Simulation summary

Compound	Symmetry	Case	Theory	Remark	Density of states within about 0.4 eV of the Fermi level [states/eV per atom]
GaInAsSb	R3m	neutral gallium vacancy defect, 28-atom simulation cell	GGA-PBE	-	0.310
marcasite FeTe2	Pnnm	cobalt-for-iron substitution, 25% Co substitution	GGA-PBE	doubtful	0.463